Computed values

[BEEF-vdW] Na₂HgF₄ (C2/m, No. 12), (0 1 0) facet, film 6.8 angstroms in thickness: conduction band minimum below the vacuum level = 4.40 eV
[hybrid DFT (HSE06)] Rb₂PoBr₆ (Fm3̄m, No. 225), (1 1 1) facet, film 12.5 angstroms in thickness: conduction band minimum below the vacuum level = 3.55 eV
[mBEEF] In2Al3As5 (Cm), (010) surface, 8.3 Å film: conduction band minimum below the vacuum level = 4.06 eV
[DFT (r2SCAN)] Mn₂TiS₄ (C2/m, No. 12), (0 1 0) facet, film 4.9 angstroms in thickness (remark: doubtful): conduction band minimum below the vacuum level = 5.35 eV
[DFT (r2SCAN)] ErAgTe₂ (P4̄2₁m, No. 113), (0 0 1) facet, film 9.4 angstroms in thickness (remark: doubtful: the cell isn't fully relaxed): conduction band minimum below the vacuum level = 5.13 eV
[hybrid DFT (HSE06)] LiTl₂TiCl₆, (101̄0)-cut slab, with a thickness of about 12 Å, orientation given in the ordered crystal's own axes (remark: doubtful): conduction band minimum below the vacuum level = 3.22 eV
[DFT (r2SCAN)] CsSbF₄ (C2, No. 5), (1 0 0) facet, film 7.5 angstroms in thickness: conduction band minimum below the vacuum level = 2.16 eV
[DFT (PBEsol)] Cs₅H₄Br (C2/m, No. 12), (0 1 0) facet, film 9.1 angstroms in thickness: conduction band minimum below the vacuum level = 0.84 eV
[hybrid DFT (HSE06)] FrRb₂Br₃ (P3̄m1, No. 164), (101̄0) facet, film 17.1 angstroms in thickness: conduction band minimum below the vacuum level = 1.62 eV
[DFT (PBEsol)] AgHg₂BSe₄ (I4̄, No. 82), (1 0 0) facet, film 8.6 angstroms in thickness: conduction band minimum below the vacuum level = 4.39 eV
[DFT (PBEsol)] Rb2Au2SeTe (Amm2), (010) surface, 7.0 Å film (remark: doubtful: the cells may differ in a second way, such as a distortion that only some of them made, so their differences needn't come from the stated change): conduction band minimum below the vacuum level = 2.73 eV
[DFT (r2SCAN)] RbBS2, (11-20) film, about 8 Å thick, with K for the outermost Rb: conduction band minimum below the vacuum level = 1.19 eV
[rev-vdW-DF2] cubic Rb₂PdI₆, (1 1 1) facet, film 12.8 angstroms in thickness: conduction band minimum below the vacuum level = 5.34 eV
[HSE12] Y2O2BrI (P4mm), sheet, 2 layers (remark: doubtful): conduction band minimum below the vacuum level = 2.20 eV
[hybrid DFT (HSE06)] Cs₃TaO₄ (I4̄2m, No. 121), (1 0 0) facet, film 12.2 angstroms in thickness: conduction band minimum below the vacuum level = 1.26 eV
[DFT (r2SCAN)] SiGe (Cm, No. 8), (0 1 0) facet, film thickness: 7.9 Å, termination: H: conduction band minimum below the vacuum level = 3.33 eV
[DFT (r2SCAN)] Li₂TlCl₃ (Immm, No. 71), (0 1 0) facet, film 5.1 angstroms in thickness: conduction band minimum below the vacuum level = 2.22 eV
[r2SCAN+D3(BJ)] As₂SSe₂ (R3̄m, No. 166), 2D slab, 2 layers thick: conduction band minimum below the vacuum level = 4.47 eV
[r2SCAN+D3(BJ)] Sc2S3 (Fddd), (001) surface, 10.9 Å film: conduction band minimum below the vacuum level = 4.03 eV
[HISS] Cs2AuMnBr6 (I4/mmm), (100) surface, 3.9 Å film: conduction band minimum below the vacuum level = 5.29 eV
[optB88-vdW] CsCaSbBr6 (P312), (11-20) surface, 11.0 Å film: conduction band minimum below the vacuum level = 4.15 eV
[DFT (LDA)] Mg2Zn3STe4 (R3m), (11-20) surface, 4.3 Å film: conduction band minimum below the vacuum level = 2.89 eV
[DFT (r2SCAN)] rhombohedral BaBiO₃, (101̄0) facet, film 3.6 angstroms in thickness: conduction band minimum below the vacuum level = 3.80 eV
[DFT (PBEsol)] BeCdSSe (P3m1, No. 156), (112̄0) facet, film 17.1 angstroms in thickness: conduction band minimum below the vacuum level = 3.75 eV